HSE06 run on K2TaAlO6 (#123), ordered, space group P4/mmm, 33% unlike pairs (remark: doubtful: it includes the strain energy of another functional's geometry) finished: energy relative to the Fm-3m order = 24.33 meV/atom
HSE06 run on Cs2CdZnF6 (#123), ordered, space group P4/mmm, 67% unlike pairs finished: energy relative to the Fm-3m order = 7.131 meV/atom
LAK run on Nb2MoAl (P42/mmc) (remark: doubtful: it includes the strain energy of another functional's geometry) finished: energy relative to the Fm-3m order = -17.81 meV/atom
MACE-MPA-0 (machine-learned potential) run on Ba2IrScO6 (#123), ordered, space group P4/mmm, 67% unlike pairs finished: energy relative to the Fm-3m order = 43.68 meV/atom
SOGGA run on TiCo2Ge (#131) (remark: doubtful: it includes the strain energy of another functional's geometry) finished: energy relative to the Fm-3m order = 189.1 meV/atom
PBEsol run on PtNiAl2 (#123), ordered, space group P4/mmm, 67% unlike pairs (remark: doubtful) finished: energy relative to the Fm-3m order = 35.06 meV/atom
PBEsol run on Sr2HgGe (#221) (remark: doubtful) finished: energy relative to the Fm-3m order = 44.76 meV/atom
PET-OMat-S (machine-learned potential) run on Ni2AuIn (P4/mmm) finished: energy relative to the Fm-3m order = 45.58 meV/atom
HSE06 run on RhPdIn2 (Pm-3m) (remark: doubtful: it includes the strain energy of another functional's geometry) finished: energy relative to the Fm-3m order = -17.63 meV/atom
mBEEF run on MnCo2Al (Pm-3m) (remark: doubtful: it includes the strain energy of another functional's geometry) finished: energy relative to the Fm-3m order = 47.33 meV/atom
HISS+SOC run on Rh2AgGe (#123), ordered, space group P4/mmm, 33% unlike pairs (remark: doubtful: it includes the strain energy of another functional's geometry) finished: energy relative to the Fm-3m order = -118.9 meV/atom
PBEsol run on Sr2HgSn (#221) (remark: doubtful) finished: energy relative to the Fm-3m order = 63.56 meV/atom